1. low-density a-InGaZnO4 (ρ = 5.24 g/cm³), O atom (bonded to 3 In and 1 Ga; 2.37 Å from the defect) at an O vacancy (charge +2; the missing O was bonded to 2 In and 1 Ga; nearest metals In at 2.4 Å, Ga at 2.5 Å, In at 2.6 Å, Ga at 3.2 Å and In at 3.4 Å): LAK on r²SCAN geometries (remark: such values missed their lab check; a learned potential made the glass) ¹⁷O NMR quadrupolar coupling parameter C_Q 0.79 MHz